{"compound": "O-vacancy defect in a-In-Ga-Zn-O of metal composition In:Ga:Zn = 2:1:2 (atomic)", "system": "sample #7 (161 atoms), Fermi level at the CBM, relative to ½O2", "method": "DD-PBE0", "remark": "a learned potential made the glass; not checked against measurements", "formation energy of the most favorable site in the 0 charge state [eV]": 2.14}
{"compound": "oxygen vacancy in low-density amorphous InGaZnO4 (5.24 g/cm³)", "system": "sample #3 (168 atoms), Fermi level at the CBM, relative to ½O2", "method": "DFT-r2SCAN", "remark": "a learned potential made the glass; not checked against measurements", "formation energy of the most favorable site in the 0 charge state [eV]": 2.56}